First-principles data

Sr2Ca3Sb3 (P63/mcm) | r2SCAN+rVV10 | orbital-resolved DOS at EF for Sr 4d (eV⁻¹ per Sr atom) 0.066 | orbital-resolved DOS at EF for Ca 3d (eV⁻¹ per Ca atom) 0.15 | orbital-resolved DOS at EF for Sb 5s (eV⁻¹ per Sb atom) 0.006 | orbital-resolved DOS at EF for Sb 5p (eV⁻¹ per Sb atom) 0.022
C1 Sb1 Sc4 Si1 (Cmcm, orthorhombic) | r²SCAN | orbital-resolved DOS at EF for Sc 3d (eV⁻¹ per Sc atom) 1.08 | orbital-resolved DOS at EF for Si 3p (eV⁻¹ per Si atom) 0.094 | orbital-resolved DOS at EF for C 2p (eV⁻¹ per C atom) 0.049 | orbital-resolved DOS at EF for Sb 5s (eV⁻¹ per Sb atom) 0.007 | orbital-resolved DOS at EF for Sb 5p (eV⁻¹ per Sb atom) 0.048
Ga2 Pd4 Sc1 Zr1 (P-6m2, hexagonal) | r²SCAN | orbital-resolved DOS at EF for Sc 3d (eV⁻¹ per Sc atom) 0.79 | orbital-resolved DOS at EF for Zr 4d (eV⁻¹ per Zr atom) 1.04 | orbital-resolved DOS at EF for Pd 4d (eV⁻¹ per Pd atom) 0.17 | orbital-resolved DOS at EF for Ga 4s (eV⁻¹ per Ga atom) 0.031 | orbital-resolved DOS at EF for Ga 4p (eV⁻¹ per Ga atom) 0.88
Ca5LaIn4 (P4/mmm) | r²SCAN | orbital-resolved DOS at EF for Ca 3d (eV⁻¹ per Ca atom) 0.39 | orbital-resolved DOS at EF for La 5d (eV⁻¹ per La atom) 1.79 | orbital-resolved DOS at EF for La 4f (eV⁻¹ per La atom) 0.12 | orbital-resolved DOS at EF for In 5s (eV⁻¹ per In atom) 0.040 | orbital-resolved DOS at EF for In 5p (eV⁻¹ per In atom) 0.57
Zr2Ni2Ge (C2/c) | r²SCAN | orbital-resolved DOS at EF for Zr 4d (eV⁻¹ per Zr atom) 1.11 | orbital-resolved DOS at EF for Ni 3d (eV⁻¹ per Ni atom) 0.60 | orbital-resolved DOS at EF for Ge 4s (eV⁻¹ per Ge atom) 0.026 | orbital-resolved DOS at EF for Ge 4p (eV⁻¹ per Ge atom) 0.33
Ba4PtAg (P4/mmm) | r²SCAN | orbital-resolved DOS at EF for Ba 5d (eV⁻¹ per Ba atom) 0.82 | orbital-resolved DOS at EF for Pt 5d (eV⁻¹ per Pt atom) 0.054 | orbital-resolved DOS at EF for Ag 4d (eV⁻¹ per Ag atom) 0.026
B1 Sb6 Ti10 (P-31m, trigonal) | r²SCAN | orbital-resolved DOS at EF for Ti 3d (eV⁻¹ per Ti atom) 1.03 | orbital-resolved DOS at EF for B 2p (eV⁻¹ per B atom) 0.047 | orbital-resolved DOS at EF for Sb 5s (eV⁻¹ per Sb atom) 0.004 | orbital-resolved DOS at EF for Sb 5p (eV⁻¹ per Sb atom) 0.055
Ag1 Ir2 Y3 (P4/mmm, tetragonal) | r²SCAN | orbital-resolved DOS at EF for Y 4d (eV⁻¹ per Y atom) 0.47 | orbital-resolved DOS at EF for Ir 5d (eV⁻¹ per Ir atom) 0.43 | orbital-resolved DOS at EF for Ag 4d (eV⁻¹ per Ag atom) 0.051
Ni1 Rh1 Si2 Zr1 (I-4m2, tetragonal) | r²SCAN | orbital-resolved DOS at EF for Zr 4d (eV⁻¹ per Zr atom) 0.78 | orbital-resolved DOS at EF for Ni 3d (eV⁻¹ per Ni atom) 0.60 | orbital-resolved DOS at EF for Rh 4d (eV⁻¹ per Rh atom) 0.48 | orbital-resolved DOS at EF for Si 3p (eV⁻¹ per Si atom) 0.20
Ir2 Pt4 Rh3 (C2/m, monoclinic) | r²SCAN | orbital-resolved DOS at EF for Rh 4d (eV⁻¹ per Rh atom) 1.69 | orbital-resolved DOS at EF for Ir 5d (eV⁻¹ per Ir atom) 1.66 | orbital-resolved DOS at EF for Pt 5d (eV⁻¹ per Pt atom) 1.07
In1 Ir1 Sr1 (C2/m, monoclinic) | r²SCAN | orbital-resolved DOS at EF for Sr 4d (eV⁻¹ per Sr atom) 0.40 | orbital-resolved DOS at EF for Ir 5d (eV⁻¹ per Ir atom) 0.74 | orbital-resolved DOS at EF for In 5s (eV⁻¹ per In atom) 0.061 | orbital-resolved DOS at EF for In 5p (eV⁻¹ per In atom) 0.57
Fe1 La8 Pd2 (C2/m, monoclinic) | r²SCAN | orbital-resolved DOS at EF for La 5d (eV⁻¹ per La atom) 0.89 | orbital-resolved DOS at EF for La 4f (eV⁻¹ per La atom) 0.087 | orbital-resolved DOS at EF for Fe 3d (eV⁻¹ per Fe atom) 0.53 | orbital-resolved DOS at EF for Pd 4d (eV⁻¹ per Pd atom) 0.088
Cu2 Mg1 Pd9 (P4/mmm, tetragonal) | r²SCAN | orbital-resolved DOS at EF for Pd 4d (eV⁻¹ per Pd atom) 1.14 | orbital-resolved DOS at EF for Cu 3d (eV⁻¹ per Cu atom) 0.16
ScMg4Ag (P4/mmm) | r²SCAN | orbital-resolved DOS at EF for Sc 3d (eV⁻¹ per Sc atom) 1.59 | orbital-resolved DOS at EF for Ag 4d (eV⁻¹ per Ag atom) 0.022
Mg1 Rh2 Sr2 (Immm, orthorhombic) | r²SCAN | orbital-resolved DOS at EF for Sr 4d (eV⁻¹ per Sr atom) 0.28 | orbital-resolved DOS at EF for Rh 4d (eV⁻¹ per Rh atom) 0.41
Fe3 Ni2 O24 P6 Ti1 (R3, rhombohedral) | r2SCAN+U | orbital-resolved DOS at EF for Ni 3d (eV⁻¹ per Ni atom) 0.070 | orbital-resolved DOS at EF for Fe 3d (eV⁻¹ per Fe atom) 0.24 | orbital-resolved DOS at EF for Ti 3d (eV⁻¹ per Ti atom) 0.013 | orbital-resolved DOS at EF for P 3p (eV⁻¹ per P atom) 0.004 | orbital-resolved DOS at EF for O 2p (eV⁻¹ per O atom) 0.34
Ag1 O2 Sr1 (P4/mmm, tetragonal) | r²SCAN | orbital-resolved DOS at EF for Ag 4d (eV⁻¹ per Ag atom) 0.23 | orbital-resolved DOS at EF for Sr 4d (eV⁻¹ per Sr atom) 0.008 | orbital-resolved DOS at EF for O 2p (eV⁻¹ per O atom) 0.14
Pd2 Si1 Sr1 (Cmcm, orthorhombic) | r²SCAN | orbital-resolved DOS at EF for Sr 4d (eV⁻¹ per Sr atom) 0.38 | orbital-resolved DOS at EF for Pd 4d (eV⁻¹ per Pd atom) 0.19 | orbital-resolved DOS at EF for Si 3p (eV⁻¹ per Si atom) 0.43
Al2 Ni5 Zr1 (I4/mmm, tetragonal) | r²SCAN | orbital-resolved DOS at EF for Zr 4d (eV⁻¹ per Zr atom) 0.23 | orbital-resolved DOS at EF for Ni 3d (eV⁻¹ per Ni atom) 0.30 | orbital-resolved DOS at EF for Al 3p (eV⁻¹ per Al atom) 0.24
Al1 In2 La8 (C2/m, monoclinic) | r²SCAN | orbital-resolved DOS at EF for La 5d (eV⁻¹ per La atom) 1.00 | orbital-resolved DOS at EF for La 4f (eV⁻¹ per La atom) 0.098 | orbital-resolved DOS at EF for In 5s (eV⁻¹ per In atom) 0.023 | orbital-resolved DOS at EF for In 5p (eV⁻¹ per In atom) 0.24 | orbital-resolved DOS at EF for Al 3p (eV⁻¹ per Al atom) 0.29
Be1 Ru2 Ta1 (Fm-3m, cubic) | r²SCAN | orbital-resolved DOS at EF for Ta 5d (eV⁻¹ per Ta atom) 0.36 | orbital-resolved DOS at EF for Ru 4d (eV⁻¹ per Ru atom) 1.00
Pt4 Ti3 Zn2 (C2/m, monoclinic) | r²SCAN | orbital-resolved DOS at EF for Ti 3d (eV⁻¹ per Ti atom) 1.36 | orbital-resolved DOS at EF for Pt 5d (eV⁻¹ per Pt atom) 0.28 | orbital-resolved DOS at EF for Zn 3d (eV⁻¹ per Zn atom) 0.008
Ag1 Au3 Ga4 Y2 (P-4m2, tetragonal) | r²SCAN | orbital-resolved DOS at EF for Y 4d (eV⁻¹ per Y atom) 0.83 | orbital-resolved DOS at EF for Ag 4d (eV⁻¹ per Ag atom) 0.091 | orbital-resolved DOS at EF for Au 5d (eV⁻¹ per Au atom) 0.11 | orbital-resolved DOS at EF for Ga 4s (eV⁻¹ per Ga atom) 0.045 | orbital-resolved DOS at EF for Ga 4p (eV⁻¹ per Ga atom) 0.42
Rh9 Ti2 W1 (R3m, rhombohedral) | r²SCAN | orbital-resolved DOS at EF for Ti 3d (eV⁻¹ per Ti atom) 0.49 | orbital-resolved DOS at EF for W 5d (eV⁻¹ per W atom) 0.47 | orbital-resolved DOS at EF for Rh 4d (eV⁻¹ per Rh atom) 0.58